Calculated properties

Task: estimate the r2SCAN+SOC result for a neutral Au vacancy defect (site 5 of 7) in Au₁₂CuIn₃ (Amm2, #38) (32-site supercell).
Answer: density of states within about 0.4 eV of the Fermi level 0.320 states/eV per atom